## Mg2Rh5AlB2 (P4/mbm), Ga substituting for B, 1 in 8
r2SCAN results
substitution energy: 1.43 eV

## HfTe3Se (Ama2)
PET-OMAD-S (machine-learned potential) results
volume: 28.8 Å³/atom